DFT results

| Compound | System | Theory | Remark | Shift in adsorption energy vs. the clean surface (positive if weaker) [eV] |
|---|---|---|---|---|
| CH$_3$OH on Rh(111) in the presence of preadsorbed Cp (1.9 × 10¹⁴ cm⁻²) | lateral cell area: 1.57 nm² | rev-vdW-DF2 | this method missed its lab check on clean surfaces; the clean surface's cell may differ in width; it binds differently on the clean surface | 0.12 |
| HCOO on Mo(110) in the presence of preadsorbed EtCp (2.3 ligands/nm²) | lateral cell area: 1.75 nm² | optB88-vdW//rev-vdW-DF2 | the same calculation in rev-vdW-DF2 missed its lab check on clean surfaces; the clean surface's cell may differ in width | 0.04 |
| NH$_2$NH on Ru(0001) precovered with C5HF6O2 (hfac) at 1.3 per nm² | 1.59 nm² cell, hfac: hexafluoroacetylacetonate | rev-vdW-DF2 | this method missed its lab check on clean surfaces; the clean surface's cell may differ in width | -0.44 |
| adsorbed SiH$_3$SiH$_2$SiH$_2$ on Si-terminated CoSi$_2$(111) carrying 9.0 pre-adsorbed Cl per nm² | lateral cell area: 1.12 nm² | RPBE//rev-vdW-DF2 | the same calculation in rev-vdW-DF2 missed its lab check on clean surfaces; the surface itself rearranges; the layer rearranges into a higher form than its reference, and a lower one may exist; a pose with a barely broken bond is lower; an adsorbed state may be short-lived; may include a further rebuilding of the surface; the clean surface was searched harder than the layer | 2.25 |
| CH3CH2I adsorbed on Ir(111) precovered with 1.9 (EtCp) per nm² | 1.61 nm² cell | RPBE//rev-vdW-DF2 | the same calculation in rev-vdW-DF2 missed its lab check on clean surfaces; the clean surface's cell may differ in width | 0.08 |
| atomic I adsorbed on Ni/Si-terminated NiSi(111) precovered with 1.9 Me-amd per nm² | 1.54 nm² cell, Me-amd: N,N'-dimethylacetamidinate | r2SCAN+rVV10//rev-vdW-DF2 | the same calculation in rev-vdW-DF2 missed its lab check on clean surfaces; the layer rearranges into a higher form than its reference, and a lower one may exist; the search may have missed a lower arrangement of the layer; the clean surface's cell may differ in width | 0.01 |